Calculated properties

AlBNP (P-6m2) | r2SCAN+D3(BJ) | theoretical density 2.202 g/cm3 | mean distance to the closest neighbouring atom 1.819 Å | unit-cell parameter a 3.150 Å | c lattice constant 7.263 Å | ⟨d⟩ from the Al site to its 3 NNs 1.819 Å
magnesium cadmium mercury telluride MgCdHg₂Te₄ (Pmm2, no. 25), -0.75% strain applied along the [001] axis | PET-MAD-S 1.6+D3(BJ) (machine-learned potential) | cell volume per atom 34.3 Å3/atom
Hf2 N4 Si1 (I4̄2d, no. 122), same cell size and shape as Ge₂SiN₄ | GGA-PBE | mean distance to the closest neighbouring atom 1.819 Å | ⟨d⟩ from the Hf site to its 4 NNs 2.063 Å
gallium vanadium germanide GaVGe₂ (P3m1, no. 156) | PET-OMat-S (machine-learned potential) | C11 58.80 GPa | C12 68.99 GPa | C13 50.72 GPa | C33 107.2 GPa | C44 22.55 GPa
InScZnO4 (R3m) | HSEsol | calculated E_gap 3.41 eV
ZrTa intermetallic (Cmmm, no. 65) | GGA-PBEsol | shear sound speed (polycrystalline) 1.697 km/s | θD from the mean sound velocity 212.4 K
B4 C4 Ca1 Ti1 (P4/m, no. 83), biaxial ε∥ = -2%, (001) plane | GGA-PBEsol | cell volume per atom 8.7 Å3/atom
orthorhombic tridymite (SiO₂) (C222₁, no. 20), biaxial ε∥ = -1%, (001) plane | Tersoff (force field) | strain-induced change in total energy 1.386 meV per atom | ⟨σ∥⟩ (tension positive) -1.413 GPa